trigonal SrYPt<sub>2</sub>P<sub>2</sub> in P-3m1, #164 / HSE06 / calculated band-gap energy 0.00 eV
tetragonal Ti<sub>5</sub>PdSb<sub>2</sub> in I4/mcm, #140, (100)-oriented surface, d<sub>slab</sub> = 10.4 Å / SG4 / calculated band-gap energy 0.00 eV
AlSnS2 in I4/mcm, (100) surface, 11.7 Å film / HSE06 / calculated band-gap energy 0.00 eV
monoclinic SrTaF<sub>7</sub> in P2<sub>1</sub>/m, #11, (010)-oriented surface, d<sub>slab</sub> = 3.6 Å / HSE06 / calculated band-gap energy 8.15 eV
monoclinic ordered In<sub>0.2</sub>Ga<sub>0.4</sub>Al<sub>0.4</sub>P in Cm, #8, (010)-oriented surface, d<sub>slab</sub> = 3.9 Å / HISS / calculated band-gap energy 3.03 eV
YIrGe in Pnma / HISS / calculated band-gap energy 0.00 eV
orthorhombic Fe<sub>2</sub>PdAl<sub>2</sub>B<sub>2</sub> in Cmmm, #65, (100)-oriented surface, d<sub>slab</sub> = 4.3 Å / HISS / calculated band-gap energy 0.00 eV
tetragonal CoPt<sub>4</sub> in I4/m, #87, (110)-oriented surface, d<sub>slab</sub> = 4.3 Å / r2SCAN / calculated band-gap energy 0.00 eV
orthorhombic PtPd<sub>5</sub>GeSi<sub>2</sub> in Amm2, #38, (010)-oriented surface, d<sub>slab</sub> = 5.6 Å / HSE06 / calculated band-gap energy 0.00 eV
cubic IrCoCuAl in F-43m, #216, (110)-oriented surface, d<sub>slab</sub> = 4.1 Å / HSE03 / calculated band-gap energy 0.00 eV
PbB2Se4 in I422, (100) surface, 14.8 Å film / HISS+SOC / calculated band-gap energy 1.75 eV
Fe<sub>3</sub>Ga<sub>2</sub>, film with its surfaces parallel to the (10-11) planes, thickness of about 8 Å, with substitution of the outermost Fe by Cu / r2SCAN / calculated band-gap energy 0.00 eV
monoclinic ScTaO<sub>4</sub> in P2/m, #10, 2D sheet, 2-layer stack / rVV10 / calculated band-gap energy 3.35 eV
AgAu3GeSb3 in Pm-3m / vdW-DF-C09 / calculated band-gap energy 0.00 eV
monoclinic LaAuS<sub>2</sub> in C2/m, #12, (010)-oriented surface, d<sub>slab</sub> = 9.2 Å / HSE06 / calculated band-gap energy 2.64 eV
monoclinic IrBiP in P2<sub>1</sub>/c, #14, (010)-oriented surface, d<sub>slab</sub> = 9.4 Å / vdW-DF3-opt1 / calculated band-gap energy 0.00 eV